DFT results

Heusler VCo2Sn (1 1 0) (6.4 Å film) was studied in DFT (PBE), where its average nearest-neighbor distance equals 2.517 Å and its shortest nearest-neighbor distance equals 2.463 Å.

A neutral Ga-on-In antisite (site 2 of 3) in In3GaO6 (R3) (40-atom cell) was studied in HSE06@PBE, where its calculated largest energy gap near the Fermi level equals 2.530 eV and its calculated E_LUMO − E_HOMO equals 2.530 eV.